First-principles data

| Crystal | Case | Method | Remark | Interatomic distance of the F-Ti bond (adsorbate to substrate) [Å] | Vertical offset Δz from the highest non-H atom of the pre-adsorption surface [Å] |
|---|---|---|---|---|---|
| bare C54-TiSi2(001) | F atom (bonded to Ti of the surface; one of 2 alike) of reacted MoF6 (split into F4Mo (on Si and Ti) and 2 × F (on Ti)), coverage 0.64 per nm² | r2SCAN+rVV10 | the thin slab distorts; the surface is metastable, as it has a lower form; other products may be lower | 1.79 | 1.9 |